Calculated properties

Q: What does DFT (PBE) give for a Cu_Co center in fluorite-type CoSi2 [Fm-3m] (1 in 8)?
A: The mean density of states in a window of roughly ±0.4 eV centred on EF is 0.290 states/eV per atom.

Task: estimate the DFT (PBEsol) result for a V_Ge⁰ center (next to 1 Ge and 3 Si) in Ge2Si3 [Cm] (30-atom cell, Si-rich).
Answer: energy of formation 2.39 eV

Task: estimate the SevenNet-l3i5 (machine-learned potential) result for SnSi3 [Cm].
Answer: volume 24.0 A^3/atom

Q: What does hybrid DFT (HSE06) give for ilmenite-type LiNbO3?
A: The calculated energy band gap is 5.46 eV.
In the lab, LiNbO3 (R3c) shows an optical gap of 3.8 eV (single crystal, approximate, absorption edge at 330 nm).